CrRhSnO6 (P42nm)
functional: r2SCAN+U
mean Bader atomic volume of chromium: 7.2 Å³
mean Bader atomic volume of rhodium: 10.6 Å³
mean Bader atomic volume of tin: 9.7 Å³
mean Bader atomic volume of oxygen: 11.5 Å³

Sr$_2$YCu$_2$NiO$_7$ (Ima2, No. 46)
functional: r2SCAN+U
mean Bader atomic volume of strontium: 16.4 Å³
mean Bader atomic volume of yttrium: 11.9 Å³
mean Bader atomic volume of copper: 9.6 Å³
mean Bader atomic volume of nickel: 10.6 Å³
mean Bader atomic volume of oxygen: 13.3 Å³

Cs$_2$CrF$_6$ (Fm$\bar{3}$m, No. 225)
functional: r2SCAN+U
mean Bader atomic volume of cesium: 34.9 Å³
mean Bader atomic volume of chromium: 6.3 Å³
mean Bader atomic volume of fluorine: 15.7 Å³

BaAuGe (P63/mmc)
functional: r²SCAN
mean Bader atomic volume of barium: 27.9 Å³
mean Bader atomic volume of gold: 30.2 Å³
mean Bader atomic volume of germanium: 26.6 Å³